| Crystal | System | Theory | Remark | Result |
|---|---|---|---|---|
| amorphous InGaZnO_x (In/Ga/Zn molar ratio 1/4/1) | Ga atom (bonded to 4 O at 1.80 to 1.87 Å) (the lower in coupling of 2 such), pristine structure from quench run 2 | r²SCAN with semicore states | such values missed their lab check; a learned potential made the glass | nuclear quadrupole coupling constant C_Q of ⁷¹Ga 14.9 MHz |
| melt-quenched amorphous InGaZnO4 (quench rate 270 K/ps) | Ga atom (bonded to 5 O at 1.85 to 2.03 Å) (the higher in coupling of 2 such), pristine structure from quench run 3 | HSE06 on r²SCAN geometries | such values missed their lab check; a learned potential made the glass; the sign means little, as η is near 1 | nuclear quadrupole coupling constant C_Q of ⁷¹Ga 12.1 MHz |
| Ga2O3 with an amorphous structure | Ga atom (bonded to 4 O; 3.74 Å from the defect) at an O vacancy (charge 0; the missing O was bonded to 3 Ga; nearest metals Ga at 1.5 Å, Ga at 1.7 Å, Ga at 2.2 Å, Ga at 3.3 Å and Ga at 3.5 Å) | HSE06 on r²SCAN geometries | such values missed their lab check; a learned potential made the glass | nuclear quadrupole coupling constant C_Q of ⁷¹Ga 24.8 MHz |
| amorphous InGaZnO_x (In/Ga/Zn molar ratio 5/1/3) | Ga atom (bonded to 4 O; 3.72 Å from the defect) at an O vacancy (charge 0; the missing O was bonded to 2 In, 1 Ga and 1 Zn; nearest metals Ga at 1.7 Å, Zn at 1.7 Å, In at 2.5 Å, In at 3.0 Å and Ga at 3.5 Å) | DFT (r2SCAN) | such values missed their lab check; a learned potential made the glass | nuclear quadrupole coupling constant C_Q of ⁷¹Ga 10.5 MHz; EFG asymmetry parameter η 0.73 |
| amorphous GaZnO_x (Ga/Zn = 5/1) | Ga atom (bonded to 5 O; 3.93 Å from the defect) at an O vacancy (charge 0; the missing O was bonded to 3 Ga; nearest metals Ga at 1.4 Å, Ga at 1.5 Å, Ga at 2.1 Å, Ga at 3.2 Å and Ga at 3.3 Å) | LAK on r²SCAN geometries | such values missed their lab check; a learned potential made the glass | nuclear quadrupole coupling constant C_Q of ⁷¹Ga 13.4 MHz |
| amorphous GaZnO_x (Ga/Zn = 2/1) | Ga atom (bonded to 5 O; 3.57 Å from the defect) at interstitial H (charge -1; as a hydroxyl; nearest metals Ga at 2.5 Å, Ga at 2.5 Å, Zn at 2.9 Å, Ga at 3.0 Å and Ga at 3.2 Å) | LAK on r²SCAN geometries | such values missed their lab check; a learned potential made the glass; metals trap two of the electrons, and in HSE06 such forms are almost never as stable as charge +1; includes a lasting rearrangement of the glass | nuclear quadrupole coupling constant C_Q of ⁷¹Ga 16.0 MHz |
| amorphous InGaZnO_x (In/Ga/Zn molar ratio 1/3/2) | Ga atom (bonded to 4 O at 1.81 to 1.88 Å) (the higher in coupling of 2 such), pristine structure from quench run 7 | r²SCAN with semicore states | such values missed their lab check; a learned potential made the glass | nuclear quadrupole coupling constant C_Q of ⁷¹Ga -11.8 MHz |
| amorphous InGaO_x (In/Ga = 1/5) | Ga atom (neighbours O at 1.82, 1.90, 1.97 and 1.98 Å; H at 1.74 Å; nearest metal Ga at 2.79 Å; 1.74 Å from the defect) at interstitial H (charge -1; as H on metal; nearest metals Ga at 1.7 Å, In at 2.0 Å, Ga at 3.1 Å, Ga at 3.2 Å and Ga at 3.2 Å) | DFT (r2SCAN) | such values missed their lab check; a learned potential made the glass; usually not the lowest form at this charge; includes a lasting rearrangement of the glass | nuclear quadrupole coupling constant C_Q of ⁷¹Ga -6.3 MHz; EFG asymmetry parameter η 0.48 |
| amorphous InGaO_x (In/Ga = 1/2) | Ga atom (bonded to 5 O; 3.39 Å from the defect) at interstitial H (charge -1; as a hydroxyl; nearest metals In at 2.6 Å, In at 2.8 Å, Ga at 2.9 Å, Ga at 3.0 Å and Ga at 3.4 Å) | DFT (r2SCAN) | such values missed their lab check; a learned potential made the glass; metals trap two of the electrons, and in HSE06 such forms are almost never as stable as charge +1; the sign means little, as η is near 1 | nuclear quadrupole coupling constant C_Q of ⁷¹Ga 13.1 MHz; EFG asymmetry parameter η 0.94 |
| amorphous In-Ga-Zn oxide (In:Ga:Zn = 1:3:6) | Ga atom (bonded to 4 O; 4.00 Å from the defect) at an O vacancy (charge +2; the missing O was bonded to 1 Ga and 3 Zn; nearest metals Zn at 2.2 Å, Ga at 2.5 Å, Zn at 2.6 Å, Zn at 2.7 Å and Zn at 3.4 Å) | LAK on r²SCAN geometries | such values missed their lab check; a learned potential made the glass | nuclear quadrupole coupling constant C_Q of ⁷¹Ga 25.0 MHz |
| amorphous In-Ga oxide (In:Ga = 2:1) | Ga atom (bonded to 4 O at 1.83 to 1.86 Å), defect-free, quenched sample 2 | LAK on r²SCAN geometries | such values missed their lab check; a learned potential made the glass | nuclear quadrupole coupling constant C_Q of ⁷¹Ga -11.8 MHz |
| amorphous InGaZnO_x (In/Ga/Zn molar ratio 1/1/4) | Ga atom (bonded to 3 O and 1 H; to 4 O without the defect; 1.87 Å from the defect) at an O vacancy holding one H (charge +1; as H on metal; the missing O was bonded to 2 Ga and 1 Zn; nearest metals Zn at 1.9 Å, Ga at 1.9 Å, Ga at 1.9 Å, Ga at 3.2 Å and Ga at 3.4 Å) | LAK on r²SCAN geometries | such values missed their lab check; a learned potential made the glass | nuclear quadrupole coupling constant C_Q of ⁷¹Ga 33.9 MHz |
| amorphous In-Ga oxide (In:Ga = 1:1) | Ga atom (bonded to 6 O; 3.74 Å from the defect) at an O vacancy holding one H (charge -1; as H on metal; the missing O was bonded to 3 In and 1 Ga; nearest metals Ga at 1.7 Å, In at 1.8 Å, In at 2.5 Å, Ga at 3.6 Å and Ga at 3.7 Å) | HSE06 on r²SCAN geometries | such values missed their lab check; a learned potential made the glass; metals trap two of the electrons, and in HSE06 such forms are almost never as stable as charge +1 | nuclear quadrupole coupling constant C_Q of ⁷¹Ga -15.2 MHz |
| amorphous GaZnO_x (Ga/Zn = 1/1) | Ga atom (bonded to 4 O at 1.82 to 1.89 Å) (the 2nd highest in coupling of 3 such), pristine structure from quench run 1 | r²SCAN with semicore states | such values missed their lab check; a learned potential made the glass | nuclear quadrupole coupling constant C_Q of ⁷¹Ga -16.7 MHz |